Calculated properties

When Pd<sub>3</sub>Au<sub>3</sub>In<sub>2</sub> in Pmmm, no. 47 (-1.5% uniaxial strain parallel to [001]) is calculated with TPSS (remark: doubtful: the k-mesh, or the interpolation on it, may be too coarse), the density of states within about 0.2 eV of the Fermi level is 0.375 states/eV per atom. When 2H-silver aluminate (+2.25% [0001]/[11-20] shear strain) is calculated with AM05, the electron effective mass is 0.48 m_e. We ran r2SCAN on Mn4SnSe8 in R-3m (spins ferromagnetic) and found that its formation energy is -0.66 eV/atom. We ran r2SCAN on HfZr<sub>2</sub>NiSi<sub>4</sub> in Pm, no. 6 (biaxially strained by -1.5% in the (010) plane) and found that its density of states within about 0.2 eV of the Fermi level is 0.473 states/eV per atom, its energy relative to the unstrained cell is 4.187 meV/atom and its mean in-plane stress, positive in tension is -2.797 GPa.